Within r²SCAN, Mg2BeHg9S6Te6 [Cm] is found to have an avg. NN distance (Be) of 2.091 angstrom and an avg. NN distance (Mg) of 2.413 angstrom.